## the reaction Ru(cymene)(chd)(g) + 43/3 O3(g) → Ru(s) + 16 CO2(g) + 11 H2O(g), chd: 1,3-cyclohexadiene, cymene: p-cymene
ωB97M(2) with measured sublimation enthalpies results
remark: the same calculation in ωB97M-V missed its lab check
ΔH_298K for the reaction: -118.51 eV